DFT results

According to DFT-PBEsol, Fe2Ni5Pt2 (100) (space group C2/m, monoclinic) (12.0 Å film) has a γ_surf of 1.97 J/m2.
According to DFT-r2SCAN, the (110) surface of Sc5Ag4Zn (space group P4/mmm) (7.2 Å film) has a γ_surf of 1.31 J/m2.
According to DFT (LDA), Ag2O4P (001) (space group Fddd, orthorhombic) (14.8 Å film) (remark: doubtful: it includes the strain energy of another functional's geometry) has a γ_surf of 0.97 J/m2.
According to DFT-HSE06, the (110) surface of Ba2YOsO6 (space group Fm-3m) (5.9 Å film) (remark: not the ground state; doubtful: it includes the strain energy of another functional's geometry) has a γ_surf of 1.41 J/m2.
According to DFT-PBEsol, In3S2Se2 (010) (space group C2/m, monoclinic) (3.9 Å film) has a γ_surf of 0.36 J/m2.
At the DFT (LDA) level, Ag2Au3 (110) (space group P4/m, tetragonal) (4.5 Å film) (remark: doubtful: it includes the strain energy of another functional's geometry) shows a γ_surf of 1.74 J/m2.
According to DFT-r2SCAN, the (100) surface of BaNi3P2 (space group C2/m) (6.6 Å film) has a γ_surf of 0.98 J/m2.
According to SCAN, CrKS2 (10-10) (space group P-3m1, trigonal) (12.4 Å film) (remark: doubtful: it includes the strain energy of another functional's geometry) has a γ_surf of 0.52 J/m2.
According to HISS, ordered YSc1.5Ga0.5N3 (100) (space group C2/m, monoclinic) (13.7 Å film) (remark: doubtful: it includes the strain energy of another functional's geometry) has a γ_surf of 0.92 J/m2.
According to DFT-r2SCAN, Au4Cu2Zn3 (001) (space group C2/m, monoclinic) (11.8 Å film) has a γ_surf of 0.91 J/m2.
According to r²SCAN+SOC, the (11-20) surface of Zr2InN (space group R-3m) (6.5 Å film) (remark: doubtful: it includes the strain energy of another functional's geometry) has a γ_surf of 1.68 J/m2.
At the DFT-PBEsol level, IrMgNiSc (110) (space group F-43m, cubic) (4.4 Å film) shows a γ_surf of 1.55 J/m2.